Calculated properties

compound; space group; theory; remark; enthalpy of mixing ΔH_mix from the C2/m end members GeAsSe and GePSe [meV/atom]
triclinic Ge4As3PSe4; P1, triclinic; r²SCAN; doubtful: it includes the strain energy of another functional's geometry; 3.176